Computed values

Task: estimate the harmonic transition-state theory on optB88-vdW//rev-vdW-DF2 result for the elementary step AlH3Cl* + TiCl3* → TiHCl3* + AlH2Cl* on the Al-terminated (110) surface of γ-TiAl (remark: the same calculation in rev-vdW-DF2 missed its lab check on barriers; a bond is so stretched that an adsorbate may be little more than its pieces).
Answer: common logarithm of the rate constant of the forward reaction in s⁻¹ per site, at 200 °C and unit coverages 11.5, common logarithm of the rate constant of the forward reaction in s⁻¹ per site, at 300 °C and unit coverages 11.7, common logarithm of the rate constant of the forward reaction in s⁻¹ per site, at 400 °C and unit coverages 11.9 and log10 of the backward rate constant in site⁻¹ s⁻¹ at 300 °C and unit coverages 10.2

Task: estimate the harmonic transition-state theory on rev-vdW-DF2 result for CH* → C* + H* on Pt(111) (remark: this method missed its lab check on barriers).
Answer: log10 kf(200 °C) in s⁻¹ 1.6, log10 kf(300 °C) in s⁻¹ 3.6, log10 kf(400 °C) in s⁻¹ 5.1 and log10 of the backward rate constant in site⁻¹ s⁻¹ at 300 °C and unit coverages 6.4

Q: What does harmonic transition-state theory on rev-vdW-DF2 give for the reaction Ru(PhEt)(chd)* → Ru(cyclo[CH2CHCHCHCHCH])(PhEt)* + H* on Ru(0001) precovered with 7.5 O per nm² (1.59 nm² cell, PhEt: ethylbenzene, chd: 1,3-cyclohexadiene) (remark: this method missed its lab check on clean surfaces' barriers; may be too fast, as any rise to the separated fragments isn't counted)?
A: The log10 kf(200 °C) in s⁻¹ is 9.1, the log10 kf(300 °C) in s⁻¹ is 9.9 and the log10 kf(400 °C) in s⁻¹ is 10.4.

Task: estimate the harmonic transition-state theory on r2SCAN+rVV10//rev-vdW-DF2 result for the reaction Ti(N(CH3)2)2(NH)Cl2* → Ti(N(CH3)2)2Cl2* + NH* on N/Ti-terminated TiN(100) (remark: the same calculation in rev-vdW-DF2 missed its lab check on barriers).
Answer: log10 kf(200 °C) in s⁻¹ -11.4, log10 kf(300 °C) in s⁻¹ -7.1, log10 kf(400 °C) in s⁻¹ -4.1 and log10 of the backward rate constant in site⁻¹ s⁻¹ at 300 °C and unit coverages 2.0